α-cristobalite SiO2(101) with 4.9 single silanols per nm², C atom (in C6H17HfN2Se; bonded to 3 H and C; one of 2 alike) of the adsorbed product of the step O-Hf(NEtMe)3* + H2Se → O-Hf(NEtMe)2(SeH)* + HNEtMe (earlier: Hf(NEtMe)4 binds at O-H and loses NEtMe as HNEtMe), coverage 0.61 per nm² by r2SCAN ΔSCF on r2SCAN+rVV10 geometries (remark: its lab check passed, but had no case like this; the product may have lower forms) -> binding energy Eb of the carbon 1s level with respect to the vacuum level of the surface without adsorbates (calibrated to one measured line) 289.69 eV
bare Ir(111), C atom (bonded to O and 2 C) of intact adsorbed acetone, coverage 0.98 per nm² by RPBE ΔSCF on r2SCAN+rVV10 geometries -> binding energy of the C 1s photoemission line (zero at the Fermi level, calibrated using one measured line) 285.79 eV
Ru(0001), with a quarter layer of O in hcp hollows (2×2), C atom (bonded to 2 O) of intact adsorbed CO2, coverage 0.99 per nm² by RPBE ΔSCF on r2SCAN+rVV10 geometries -> binding energy of the C 1s photoemission line (zero at the Fermi level, calibrated using one measured line) 288.94 eV
Al2O3(0001) (α phase, clean surface), C atom (bonded to 3 C and Ru; one of 2 alike) of intact adsorbed Ru(EtCp)2, surface coverage 0.73 nm⁻² by r2SCAN ΔSCF on r2SCAN+rVV10 geometries (remark: its lab check passed, but had no case like this) -> binding energy Eb of the carbon 1s level with respect to the vacuum level of the surface without adsorbates (calibrated to one measured line) 290.36 eV
Si(100)-(2×1), with one H on each dimer atom, C atom (in C5H13AlO; bonded to H, O and 2 C) of reacted AlMe2(OiPr) (inserted into a surface Si-Si bond), coverage 0.85 per nm² by HSE06 ΔSCF on r2SCAN+rVV10 geometries (remark: its lab check passed, but had no case like this; other products may be lower; less sure, as electrons probably drifted into a level that the hole pulls down) -> binding energy Eb of the carbon 1s level with respect to the vacuum level of the surface without adsorbates (calibrated to one measured line) 291.90 eV
Mo(110) surface with a 1/2 ML (2×1) oxygen overlayer in threefold sites, C atom (in CH3; bonded to 3 H, and to 3 Mo of the surface) of reacted AlMe2Cl (split into CH3AlCl (on Mo and O) and CH3 (on Mo)), surface coverage 0.89 nm⁻² by PBEsol ΔSCF on r2SCAN+rVV10 geometries (remark: its lab check passed, but had no case like this; other products may be lower) -> binding energy of the C 1s photoemission line (zero at the Fermi level, calibrated using one measured line) 283.88 eV
gaseous methoxo(methyl)bis(methylcyclopentadienyl)zirconium (Zr(MeCp)2Me(OMe)), C atom (bonded to H, 2 C and Zr; C-C 1.42 Å, C-Zr 2.52 Å; one of 4 alike), isolated gas-phase molecule by PBEsol ΔSCF on r2SCAN+rVV10 geometries (remark: its lab check passed, but lacked some of these elements) -> C 1s core ionization energy (vacuum-level reference, calibrated using one measured peak) 289.82 eV, carbon 1s core-electron binding energy shift (ΔCEBE) from C bonded to 4 H in gaseous CH4 -1.02 eV
amorphous HfO2 with 6.7 OH groups/nm², C atom (bonded to H and 2 N) of intact adsorbed imidazole, surface coverage 0.84 nm⁻² by PBEsol ΔSCF on r2SCAN+rVV10 geometries (remark: its lab check passed, but had no case like this; one small patch, and a learned potential made the glass) -> binding energy Eb of the carbon 1s level with respect to the vacuum level of the surface without adsorbates (calibrated to one measured line) 291.10 eV
gaseous (dimethylamino)trimethylsilane (SiMe3(NMe2)), C atom (bonded to 3 H and N; one of 2 alike), isolated gas-phase molecule by r2SCAN ΔSCF on r2SCAN+rVV10 geometries -> C 1s core ionization energy (vacuum-level reference, calibrated using one measured peak) 291.16 eV, carbon 1s core-electron binding energy shift (ΔCEBE) from C bonded to 4 H in gaseous CH4 0.32 eV, C 1s CLS in the initial-state approximation, relative to C bonded to 4 H in an isolated CH4 molecule 1.00 eV, final-state relaxation contribution to the C 1s chemical shift from carbon bonded to 4 hydrogen atoms in the free CH4 molecule -0.68 eV
clean MgO(100) slab, C atom (bonded to 3 H and Si; one of 3 alike) of intact adsorbed SiMe3(NMe2), surface coverage 0.71 nm⁻² by HSE06 ΔSCF on r2SCAN+rVV10 geometries (remark: its lab check passed, but had no case like this) -> binding energy Eb of the carbon 1s level with respect to the vacuum level of the surface without adsorbates (calibrated to one measured line) 289.24 eV
O-terminated TiN(111) (1 ML of O on the sites of the next N layer, with H on one third of the O atoms), C atom (bonded to 3 H and N; one of 2 alike) of intact adsorbed HNMe2, surface coverage 1.08 nm⁻² by PBEsol ΔSCF on r2SCAN+rVV10 geometries (remark: its lab check passed, but had no case like this; an idealized termination; at best metastable, as a reacted form is lower; the hole is probably overscreened in this small cell) -> binding energy of the C 1s photoemission line (zero at the Fermi level, calibrated using one measured line) 287.28 eV
bare (0001) face of beta-Si3N4, C atom (in C2H5Zn; bonded to 2 H, C and Zn, and to Si of the surface) of reacted ZnEt2 (split into C2H5Zn (on N and Si) and C2H5 (on Si)), surface coverage 0.67 nm⁻² by PBEsol ΔSCF on r2SCAN+rVV10 geometries (remark: its lab check passed, but had no case like this; the surface is metastable, as it has a lower form; other products may be lower) -> binding energy Eb of the carbon 1s level with respect to the vacuum level of the surface without adsorbates (calibrated to one measured line) 290.26 eV